Calculated properties

W<sub>3</sub>Te<sub>4</sub>S<sub>2</sub> (space group P1, no. 1) was studied in HSE06 hybrid DFT (remark: doubtful: it includes the strain energy of another functional's geometry), where its formation energy per atom equals -0.36 eV per atom.
NbCu2Al (space group P63/mmc) was studied in r²SCAN+D3(BJ)-ATM, where its formation energy per atom equals -0.11 eV per atom.